{"compound": "monoclinic BiZnRb₂H", "space_group": "P2₁/m, #11", "method": "HSE", "calculated least direct gap [eV]": 1.72, "calculated band gap with spin-orbit coupling [eV]": 1.44, "calculated least direct gap with spin-orbit coupling [eV]": 1.44}